Computed values

## copper interstitial close to the SiO$_2$/Si$_3$N$_4$ interface, 0.5 Å into the amorphous SiO2 from interface 2, bonded to 2 N + 2 O at charge +2, bonded to 1 N + 1 O + 2 Si at charge -1
r²SCAN results
remark: one site in one model; its depth differs with its charge; the same calculation in HSE06 missed its lab check
effective correlation energy U (charge +1): 2.72 eV

## rhombohedral yttrium oxide fluoride, cadmium incorporated on the yttrium sublattice (CdY)
G₀W₀@r2SCAN + r2SCAN relaxation energies results
remark: a charge may not be stable; an unsure finite-size correction; the carriers may be the host's own; the host's gap may be too narrow; not converged with the cell's size; not checked against measurements
transition level above valence band (-3/-4): 7.41 eV

## non-crystalline In–Ga–Zn oxide with [In]:[Ga]:[Zn] = 3:2:1, Ga atom (bonded to 5 O; 3.64 Å from the defect) at an O vacancy (charge 0; the missing O was bonded to 1 In and 2 Ga; nearest metals Ga at 1.5 Å, In at 1.9 Å, Ga at 2.2 Å, Ga at 3.4 Å and Ga at 3.5 Å)
r²SCAN results
remark: such values missed their lab check; a learned potential made the glass
quadrupole coupling C_Q of ⁷¹Ga: 12.5 MHz
field-gradient asymmetry η: 0.34

## *CHCHCC → *CCHCC + *H on the Al/Ru-terminated RuAl(110) facet
RPBE//rev-vdW-DF2 results
activation barrier from the adsorbed reactant: 0.85 eV

## adsorbed In cluster of size n = 5 on Ir(111), adsorption only, no surface reaction
r2SCAN+rVV10 results
remark: this method missed its lab check
energy of the heaped or upright form less the flat-lying form: 1.08 eV

## non-crystalline In–Ga–Zn oxide with [In]:[Ga]:[Zn] = 1:1:2, Ga atom (bonded to 4 O; 3.84 Å from the defect) at interstitial H (charge -1; as a hydroxyl; nearest metals Zn at 2.5 Å, Zn at 2.6 Å, Ga at 2.7 Å, In at 2.9 Å and Zn at 3.0 Å)
LAK on r2SCAN geometries results
remark: such values missed their lab check; a learned potential made the glass; metals trap two of the electrons, and in HSE06 such forms are almost never as stable as charge +1; includes a lasting rearrangement of the glass
quadrupole coupling C_Q of ⁷¹Ga: 10.9 MHz

## amorphous Ga-Zn mixed oxide with a molar Ga-to-Zn ratio of 1:5, O atom (neighbours Zn at 1.88 Å (which has 4 O), Zn at 1.95 Å (4 O), Zn at 1.97 Å (4 O), Zn at 2.34 Å (5 O)), undefected host, quenched structure no. 2, broadening width 1 eV, energies corrected to reproduce the experimental peak in ZnO
r2SCAN with a full core hole results
remark: such values missed their lab check; a learned potential made the glass
onset of the O K-edge absorption (where the cross-section reaches 0.25 Mb): 531.91 eV
centroid of the O K-edge absorption (over 528 to 548 eV): 538.42 eV
peak energy of the O K-edge absorption (1st of 3 peaks): 534.6 eV
peak energy of the O K-edge absorption (2nd of 3 peaks): 536.7 eV
peak energy of the O K-edge absorption (3rd of 3 peaks): 544.5 eV

## polar orthorhombic hafnium(IV) oxide in Pca2$_1$, lanthanum–lanthanum complex (LaHf–LaHf), charge -1, spin 1/2, about C1 symmetry, nucleus: Hf with 7 O at 2.10 to 2.15 Å, 2.13 Å from the atom with the most spin
PBEsol on HSE06 geometries results
remark: this charge is never the stable one; the defect's images may have set the spin's place; the electron may be partly the host's own; the isotropic part lacks core polarization
isotropic ¹⁷⁷Hf hyperfine coupling a: -13.0 MHz
axial ¹⁷⁷Hf hyperfine coupling b (A∥ = a + 2b): -0.36 MHz

## GaN(10$\bar{1}$0) surface with one terminal Ga-F bond per top-layer Ga and one terminal N-H bond per top-layer N, etch step *GaF + *NH + HF(g) + H2O(g) → *GaF-F + *NH-H + H2O(g) (HF splitting its H-F bond over GaF and NH, with H2O as the proton's relay), 0.99 nm² supercell
RPBE//r2SCAN+rVV10 results
remark: not checked against measurements; a higher saddle may lie on the way; the saddle covers only a later part of the step; the saddle covers only part of the step
reverse barrier (from the adsorbed products): 0.28 eV

## Ge dangling bond back-bonded to three O atoms near the GeO$_2$/Ge(111) interface, d$_{int}$ = 5.9 Å (in a-GeO$_2$, from interface #2)
HSE results
remark: one site in one model
net spin moment (charge state 0): 1 μB
length of the Ge atom's shortest bond, to O (charge state 0): 1.757 Å
intrinsic atomic orbital (IAO) charge of the Ge atom (charge state 0): 1.28 e
largest Hirshfeld spin of one atom, on Ge (charge state 0): 0.60 μB

## TiSi$_2$O$_6$ (amorphous), one Xe atom, energetically preferred site in one glass model, centered 3.02 Å from the nearest atom of the unperturbed network, closest approach Xe–O at 3.22 Å
r2SCAN+rVV10 results
remark: not checked against measurements; a learned potential made the glass
solution energy (from the free gas, negative if bound): -0.20 eV
zero-point correction to the solution energy: 0.01 eV

## boron monophosphide in F$\bar{4}$3m, fully relaxed (111)[11$\bar{2}$] shear deformation
r²SCAN results
strain normal to the plane (at 1.4% shear strain): 0.0 %
strain normal to the plane (at 3.5% shear strain): 0.0 %
strain normal to the plane (at 7% shear strain): 0.2 %
strain normal to the plane (at 10.5% shear strain): 0.3 %
strain normal to the plane (at 14% shear strain): 0.5 %
strain normal to the plane (at 17.5% shear strain): 0.7 %